The Zr vacancy (VZr) in monoclinic ZrO₂ in P2₁/c, No. 14 (charge -1, spin 1/2, about C1 symmetry, nucleus: Zr with 7 O at 2.06 to 2.28 Å, 5.8 Å from the atom with the most spin) was studied in DD-PBE0 on HSE06 geometries (remark: the state is in doubt; the isotropic part is numerically unsure by about 3 MHz; the isotropic part lacks core polarization), where its isotropic ⁹¹Zr hyperfine coupling a equals -0.71 MHz.
Within LC-ωPBE-D3(BJ)/SMD//B3LYP-D4 with no outer waters, the aqueous conversion of [Ni(P2O7)(H2O)4]²⁻ (octahedral, triplet, ligand bound by 2 phosphoryl O) to [Ni(P2O7)(H2O)5]²⁻ (octahedral, triplet, ligand bound by 1 phosphoryl O) (balanced by liquid water; ligand, in any protonation state: pyrophosphate) (remark: not checked against measurements) is found to have a standard Gibbs energy change at 25 °C of 30.1 kJ/mol.
Within transition-state theory on rev-vdW-DF2//r²SCAN+rVV10, Hf(NO3)4 adsorbed on a full inhibitor layer of acetylacetone (enol) (bound by Hacac → C5H7O2* + ½ H2; 2.7 per nm²) on clean W(110) surface (supercell area of 1.48 nm²) (remark: not checked against measurements; with estimated vibrations) is found to have a Arrhenius activation energy of molecular desorption (250 °C) of 0.62 eV, a log10 of the rate constant of molecular desorption in s⁻¹ (150 °C) of 10.3, a log10 of the rate constant of molecular desorption in s⁻¹ (250 °C) of 11.7 and a log10 of the rate constant of molecular desorption in s⁻¹ (350 °C) of 12.6.
Within transition-state theory on rev-vdW-DF2//r²SCAN+rVV10, (diisopropylamino)silane adsorbed on a full inhibitor layer of butanethiol (bound by BuSH → C4H9S* + ½ H2; 5.9 per nm²), less one molecule per cell, on clean Mo(110) surface (1.54 nm² supercell, gas pressure 10 Pa) (remark: not checked against measurements; with estimated vibrations) is found to have a log10 of the equilibrium fractional coverage by the intact molecule, ignoring reactions (250 °C) of -10.3.
gaseous Sb(OMe)⁺ (doublet, cation of: methoxoantimony) was studied in ωB97X-D3(BJ), where its Hirshfeld charge on the Sb atom equals 0.94 e, its Hirshfeld charge on the methoxo ligand equals 0.06 e, its Hirshfeld spin population on the Sb atom equals 0.92 and its Hirshfeld spin population on the methoxo ligand equals 0.08.
The F–H complex (Fᵢ–Hᵢ) in monoclinic HfO₂ in P2₁/c, No. 14 (charge +1, C1 symmetry, local vibrational mode: the highest of 3, mainly a stretch of O-H) was studied in DFT (r2SCAN) (remark: the neighbours' giving way would lower it by roughly 2%), where its anharmonic fundamental wavenumber (along this mode alone) equals 3364 cm-1, its anharmonic first-overtone wavenumber equals 6519 cm-1, its anharmonic fundamental wavenumber (with D in place of H) equals 2487 cm-1, its anharmonic H/D wavenumber ratio equals 1.353 and its anharmonic change of the wavenumber (from the harmonic one) equals -5.6 %.
Within DFT (r2SCAN), an O atom (bonded to 4 Zn; 3.38 Å from the defect) at an O vacancy holding two H (charge +2; as one H on metal and a hydroxyl; the missing O was bonded to 2 In and 2 Zn; nearest metals Zn at 1.8 Å, In at 2.1 Å, In at 2.4 Å, Zn at 3.0 Å and Ga at 3.4 Å) in amorphous indium gallium zinc oxide with an atomic ratio of In:Ga:Zn = 1:1:2 (remark: not checked against measurements; a learned potential made the glass; without the cell's charged background, about 0.2 eV higher per unit of positive charge; with the core hole its sign may differ) is found to have an initial-state O 1s binding-energy shift (relative to its element's mean in the defect-free film) of 0.00 eV and an initial-state O 1s binding-energy shift (relative to the same atom without the defect) of 0.18 eV.
Within ωB97X-D3(BJ), the transition state of the gas-phase oxidative addition Ru(dmbd)(CO)2 + Si2H6 → Ru(SiH3)2(dmbd)(CO)2 (singlet path; dmbd: 2,3-dimethylbutadiene) is found to have a Si-Si distance (breaking bond) of 2.35 Å, a Si-Si Mayer bond order (breaking bond) of 0.86, a Ru-Si distance (shorter forming bond) of 2.79 Å, a Ru-Si Mayer bond order (shorter forming bond) of 0.25, a Ru-Si distance (longer forming bond) of 3.02 Å and a Ru-Si Mayer bond order (longer forming bond) of 0.17.
Within DFT (r2SCAN), a stack of Si3N4 on the polar faces of Al0.25Ga0.75N (heterointerface 2, N-polar Al₀.₂₅Ga₀.₇₅N(000-1)/Si₃N₄) (remark: one small model of the interface; the same calculation in HSE06 missed its lab check) is found to have a valence band offset (VBM of Al0.25Ga0.75N less that of amorphous Si3N4) of -0.58 eV and a conduction band offset (CBM of amorphous Si3N4 less that of Al0.25Ga0.75N) of 1.23 eV.
Within r²SCAN + harmonic transition-state theory on rescaled RPBE geometries and vibrations, O migration by the interstitial mechanism in Co in P63/mmc (ferromagnetic, in the fastest direction, nearly isotropic, under 1 bar of O2, as if the solution stayed dilute and no compound formed) (remark: the same calculation in RPBE missed its lab check on diffusivities; this functional tends to overestimate metals' moments) is found to have a log10 of the permeability in atoms/(m s) (400 °C) of 13.4 and a log10 of the permeability in atoms/(m s) (800 °C) of 15.2.
the appearance of Cl⁺ from gaseous C₂Cl₄ under electron impact (co-products: CCl₂CCl + 2 e⁻) (parent molecule: tetrachloroethylene) was studied in B2GP-PLYP-D3(BJ)//ωB97X-D3(BJ) (remark: this method's mean absolute error is over its lab check's limit), where its thermochemical threshold energy at 0 K equals 16.66 eV.
A surface O atom (bonded to H and Si, and to Hf of the adsorbate; donating an H bond to O; level with the adsorbate-free surface's top heavy atom) beside intact adsorbed HfI4 on α-cristobalite SiO₂(101) surface with 4.9 single silanol groups per nm² (θ = 0.61 nm⁻²) was studied in r²SCAN on r²SCAN+rVV10 geometries, where its Bader charge of O (ground state) equals -1.50 e and its Bader charge of O (with the core hole, counting its charge) equals -0.93 e.
Within rev-vdW-DF2, the reaction Ta(NH2)Cl5* → Ta(HCl)(NH)Cl4* on N-terminated ε-TaN(10-11) (remark: the barrier may be too low, as DFT didn't follow the whole path) is found to have a N-H distance in the transition state (breaking bond) of 1.69 Å, a Cl-H distance in the transition state (forming bond) of 1.41 Å, a magnitude of the transition state's imaginary frequency (rigid slab) of 318 cm-1, a net Bader charge on the adsorbate in the transition state of -0.80 e and a zero-point correction to the forward barrier of -0.19 eV.
Within ωB97X-D3(BJ), the gas-phase TS for protolytic formation of MoO₂(NH₂NH)Br from MoO₂Br₂ and N₂H₄ with release of HBr (singlet channel, step 1 out of 2) is found to have a Mo-Br distance (bond that the reaction breaks) of 3.89 Å, a Mo-Br Mayer bond order (bond that the reaction breaks) of 0.06, a H-N distance (bond that the reaction breaks) of 1.08 Å, a H-N Mayer bond order (bond that the reaction breaks) of 0.77, a Mo-N distance (bond that the reaction forms) of 2.11 Å and a Mo-N Mayer bond order (bond that the reaction forms) of 1.10.
Within ωB97M-V//ωB97X-D3(BJ), the appearance of Cl⁺ from gaseous ClCO under electron impact (co-products: CO + 2 e⁻) (remark: not checked against measurements) is found to have a thermochemical threshold energy at 0 K of 13.28 eV.
Within ωB97M-V//ωB97X-D3(BJ), H⁺ elimination from FeH(CO)⁺ in vacuum to yield Fe(CO) (remark: not checked against measurements; a ground state's spin is unsure) is found to have a dissociation energy at 0 K of 9.08 eV.